First-principles data

| Crystal | Functional | Shortest interfacial Ta–Si bond, adsorbate Ta to surface Si [angstrom] | Shortest Ta-Ta bond length at the adsorbate/surface interface [angstrom] | Shortest interfacial C–Si bond, adsorbate C to surface Si [angstrom] | Shortest interfacial C–Ta bond, adsorbate C to surface Ta [angstrom] | Shortest interfacial H–Si bond, adsorbate H to surface Si [angstrom] | Shortest interfacial H–Ta bond, adsorbate H to surface Ta [angstrom] |
|---|---|---|---|---|---|---|---|
| TaH3(cyclo[CCHCHCHCH])Cp adsorbed on Si-terminated TaSi2(10-12) | rev-vdW-DF2 | 2.70 | 3.27 | 1.86 | 2.51 | 1.69 | 1.89 |